Simulation summary

* C$_{16}$H$_{17}$NO$_{2}$S [P2$_{1}$, #4]: r²SCAN+rVV10 E above hull 207 meV atom⁻¹, E$_{coh}$ 4.88 eV/atom, ρ$_{calc}$ 1.38 g/cc